## MoSi2-type Au2Al (I4/mmm, #139)
r2SCAN results
remark: doubtful
unit-cell edge length c: 8.835 angstrom

## tetragonal lithium tantalum niobium oxide (Li2TaNbO6) (P4/m, #83), under an applied pressure of 8 GPa
PBEsol results
(V − V0)/V0: -4.553 %

## orthorhombic intermetallic MgZr2TiBi2 (Immm, #71), +2% (001) biaxial strain
r2SCAN results
DOS within ~0.2 eV of EF: 0.568 states/eV per atom

## trigonal Hg3S2Se (P31m, #157)
PBEsol results
volume: 26.7 Å³ per atom